DFT results

Task: estimate the r²SCAN result for amorphous Ge29Te47S24 (remark: a learned potential made the glass).
Answer: low-frequency dielectric constant 18.8

Task: estimate the r²SCAN result for a-(Ta2O5)0.316(HfO2)0.382(MgO)0.303 (remark: a learned potential made the glass).
Answer: low-frequency dielectric constant 18.0

Q: What does r²SCAN give for amorphous Si39Mg34Al27 oxide (remark: a learned potential made the glass)?
A: The low-frequency dielectric constant is 7.58.

Task: estimate the r²SCAN result for amorphous Si71Al17Na12 oxide (remark: a learned potential made the glass).
Answer: low-frequency dielectric constant 4.85

Q: What does r²SCAN give for a-(HfO2)0.542(Al2O3)0.157(ZrO2)0.253(La2O3)0.048 (remark: a learned potential made the glass)?
A: The low-frequency dielectric constant is 18.8.

Q: What does r²SCAN give for a-(ZnO)0.624(GeO2)0.237(In2O3)0.075(SnO2)0.065 (remark: a learned potential made the glass)?
A: The low-frequency dielectric constant is 12.3.

Task: estimate the r²SCAN result for a-(SiO2)0.82(MgO)0.12(GeO2)0.06 (remark: a learned potential made the glass).
Answer: low-frequency dielectric constant 4.55

Task: estimate the r²SCAN result for a-Ge20Te25Se55 (remark: a learned potential made the glass).
Answer: low-frequency dielectric constant 13.5

Q: What does r²SCAN give for amorphous In49Sn34Si12Hf5 oxide (remark: a learned potential made the glass)?
A: The low-frequency dielectric constant is 13.6.

Task: estimate the r²SCAN result for a-(ZrO2)0.726(Ta2O5)0.274 (remark: a learned potential made the glass).
Answer: low-frequency dielectric constant 20.6

Q: What does r²SCAN give for a-Ge24Se46S30 (remark: a learned potential made the glass)?
A: The low-frequency dielectric constant is 6.77.

Q: What does r²SCAN give for a-Hf0.67La0.22Al0.11O0.88N0.637 (remark: a learned potential made the glass)?
A: The low-frequency dielectric constant is 21.6.

Q: What does r²SCAN give for a-(SiO2)0.35(ZrO2)0.271(Al2O3)0.13(TiO2)0.249 (remark: a learned potential made the glass)?
A: The low-frequency dielectric constant is 10.7.

Task: estimate the r²SCAN result for a-(Ga2O3)0.615(In2O3)0.165(ZnO)0.165(Al2O3)0.055 (remark: a learned potential made the glass).
Answer: low-frequency dielectric constant 11.5

Task: estimate the r²SCAN result for a-Hf0.7Y0.3O0.925N0.617 (remark: a learned potential made the glass).
Answer: low-frequency dielectric constant 23.5

Q: What does r²SCAN give for a-(HfO2)0.883(Al2O3)0.117 (remark: a learned potential made the glass)?
A: The low-frequency dielectric constant is 16.1.

Task: estimate the r²SCAN result for amorphous Sn79Si21 oxide (remark: a learned potential made the glass).
Answer: low-frequency dielectric constant 12.5

Task: estimate the r²SCAN result for a-(La2O3)0.394(HfO2)0.425(Ta2O5)0.181 (remark: a learned potential made the glass).
Answer: low-frequency dielectric constant 21.4

Task: estimate the r²SCAN result for a-(SiO2)0.55(CaO)0.28(ZrO2)0.17 (remark: a learned potential made the glass).
Answer: low-frequency dielectric constant 9.15

Task: estimate the r²SCAN result for a-Si19Sb12Se54S15 (remark: a learned potential made the glass).
Answer: low-frequency dielectric constant 10.4

Task: estimate the r²SCAN result for a-(In2O3)0.579(Al2O3)0.15(Ga2O3)0.14(SnO2)0.131 (remark: a learned potential made the glass).
Answer: low-frequency dielectric constant 13.8

Q: What does r²SCAN give for a-(HfO2)0.71(ZrO2)0.215(Lu2O3)0.075 (remark: a learned potential made the glass)?
A: The low-frequency dielectric constant is 19.9.

Q: What does r²SCAN give for a-As50Te17Se28S5 (remark: a learned potential made the glass)?
A: The low-frequency dielectric constant is 14.1.

Task: estimate the r²SCAN result for a-(Ta2O5)0.338(HfO2)0.496(Al2O3)0.165 (remark: a learned potential made the glass).
Answer: low-frequency dielectric constant 16.0

Task: estimate the r²SCAN result for a-(SnO2)0.548(In2O3)0.143(GeO2)0.262(Al2O3)0.048 (remark: a learned potential made the glass).
Answer: low-frequency dielectric constant 12.1

Q: What does r²SCAN give for a-Ge25Sb18S57 (remark: a learned potential made the glass)?
A: The low-frequency dielectric constant is 16.0.

Q: What does r²SCAN give for a-(SiO2)0.765(Na2O)0.176(MgO)0.059 (remark: a learned potential made the glass)?
A: The low-frequency dielectric constant is 5.37.

Task: estimate the r²SCAN result for amorphous Zn63Si14W14Hf9 oxide (remark: a learned potential made the glass).
Answer: low-frequency dielectric constant 13.2

Task: estimate the r²SCAN result for amorphous Sn55Al36Ge9 oxide (remark: a learned potential made the glass).
Answer: low-frequency dielectric constant 12.1

Q: What does r²SCAN give for glassy 39SnO2–35.2GeO2–13.8In2O3–11.9Ga2O3 (mol%) (remark: a learned potential made the glass)?
A: The low-frequency dielectric constant is 12.3.

Q: What does r²SCAN give for a-(Al2O3)0.418(HfO2)0.582 (remark: a learned potential made the glass)?
A: The low-frequency dielectric constant is 12.9.

Q: What does r²SCAN give for a-Ge22Si44S34 (remark: a learned potential made the glass)?
A: The low-frequency dielectric constant is 11.9.